DFT results

Formula; Space group; System; experimental value; Method; Remark; Result
Sn2S3Se; #11; -; -; PET-OMAD-S+D3(BJ) (machine-learned potential); -; mean atomic volume 22 Å^3/atom
magnesium zinc oxide (MgZnO2); #166; +1.5% isotropic strain within the (0001) plane; -; PBEsol; -; m_e* 0.25 mₑ
NbSe2F; #19; -; -; PBEsol; -; ΔE_f -1.1 eV/atom
ScTaO4; Cmc21; -; -; PBEsol; doubtful; hole effective mass (harmonic mean over directions) 1.422 mₑ
tungsten titanium vanadium selenide (WTiV2Se8); #12; -; -; PBE; -; Se-site bond length averaged over the 3 nearest neighbours 2.527 Å
zirconium chloronitride; -; 2D sheet, +1.2% in-plane biaxial strain; -; CHGNet 0.3.0 (machine-learned potential); -; "strain energy per atom 1.593 meV/atom; avg. in-plane σ_2D (tension > 0) 0.906 N/m"
yttrium gallium aluminum nitride (YGa2AlN4); #6; -; -; PET-OMAD-S+D3(BJ) (machine-learned potential); -; mean atomic volume 12 Å^3/atom
CdZnTeSe; R3m; +3.6% shear strain between [1-100] and [0001]; -; PBEsol; -; "mean NN distance 2.536 Å; minimum first-shell distance around Te 2.626 Å; maximum first-shell Te–neighbour separation r_max 2.804 Å"
PdTe2; P-3m1; -; a = 4.04 Å (CdI2 type), density 8.29 g/cm³ (CdI2 type, polycrystal); PBEsol; -; "a-axis lattice constant 4.034 Å; cell parameter along the c axis 5.086 Å; crystallographic density D_x 8.376 g/cm^3; mean NN distance 2.697 Å; minimum first-shell distance around Pd 2.697 Å; maximum first-shell Pd–neighbour separation r_max 2.697 Å"
Mn-Co compound MnCo7; #123; -; -; PET-OMat-S (machine-learned potential); without LO-TO splitting; highest phonon wavenumber at q = 0 (without LO–TO splitting) 265 cm⁻¹
carbon; -; 2D sheet, +3% uniaxial strain along the shortest lattice vector; -; PET-MAD-S 1.6 (machine-learned potential); -; "strain energy per atom 20.38 meV/atom; in-plane uniaxial stress (+ tensile, − compressive) 8.126 N/m"
vanadium mononitride; #186; -; VN (fcc, Fm-3m): formation enthalpy -217.1 kJ/mol; LDA; doubtful: it includes the strain energy of another functional's geometry; ΔE_f -1.2 eV/atom
magnesium lithium fluoride (MgLiF3); #221; -; -; LDA; -; calculated direct band gap 6.244 eV
TaSbBr; #156; -; -; PBE+D3(BJ); doubtful; near-Fermi-level density of states (DOS, window half-width ≈ 0.2 eV) 0.472 states/eV per atom
AgAlC2O6; #148; -; -; BLYP; -; calculated band gap 3.2 eV
Li-In-Sn-Pb compound Li2In3Sn2Pb; #47; +1.5% isotropic strain within the (001) plane; -; PW91; doubtful: it includes the strain energy of another functional's geometry; strain energy per atom 0.815 meV/atom
HgMgSeTe; #25; -; -; PBE; -; "crystallographic density D_x 5.597 g/cm^3; mean NN distance 2.699 Å; a-axis lattice constant 4.517 Å; lattice constant b 4.522 Å; cell parameter along the c axis 6.267 Å; Mg-site bond length averaged over the 4 nearest neighbours 2.711 Å"
Rh-Cu compound Rh2Cu; #140; -; -; MACE-MPA-0 (machine-learned potential); -; mean atomic volume 14 Å^3/atom
InScAsI; P-6m2; at 2 GPa; -; vdW-DF-C09; -; near-Fermi-level density of states (DOS, window half-width ≈ 0.2 eV) 0.510 states/eV per atom
Sn3GeSe4; #8; -; -; r2SCAN; doubtful: so small a gap may close between the k-points; calculated band gap 0.1 eV
titanium molybdenum nitride (TiMoN2); #164; -; -; r2SCAN+rVV10; -; ΔE_f -1.2 eV/atom
Pt-Mg compound PtMg2; #225; -; -; MACE-MPA-0 (machine-learned potential); without LO-TO splitting; highest phonon wavenumber at q = 0 (without LO–TO splitting) 250 cm⁻¹
GeSi2; #12; +1.5% isotropic strain within the (001) plane; -; Tersoff (force field); without LO-TO splitting; highest phonon wavenumber at q = 0 (without LO–TO splitting) 516 cm⁻¹
Ge2Sb2S2Te3; Cm; -; -; r2SCAN; -; m_e* 0.13 mₑ
Co-Ni-Cu-Al compound Co2Ni3CuAl6; #8; -; -; r2SCAN+rVV10; -; calculated band gap 0.0 eV
rock salt titanium mononitride; -; +3% isotropic strain within the (001) plane; -; MEAM (force field); -; lowest Γ-point phonon frequency excluding acoustic modes (imaginary reported as negative) 455.0 cm⁻¹
Al2PCl2Br; #10; -; -; r2SCAN+rVV10; -; mean atomic volume 26 Å^3/atom
hafnium zirconium sulfide (Hf2ZrS6); -; 2D sheet; -; PBEsol; -; ionization potential (IP) 6.3 eV
Na2NbNO6; #155; -; -; PBEsol; -; "a-axis lattice constant 5.570 Å; cell parameter along the c axis 16.00 Å; crystallographic density D_x 2.883 g/cm^3; mean NN distance 1.674 Å"
YScGaN3; Imm2; -; -; SevenNet-l3i5 (machine-learned potential); without LO-TO splitting; highest phonon wavenumber at q = 0 (without LO–TO splitting) 594 cm⁻¹
hafnium zirconate; #115; +1% equibiaxial strain in (110), other strain components zero; -; PBE0; -; calculated band gap 6.6 eV
Sc-V compound ScV; #166; -; -; r2SCAN; doubtful; "DOS(E_F) 1.251 states/eV per atom; mean Fermi speed 3.430 10⁵ m/s"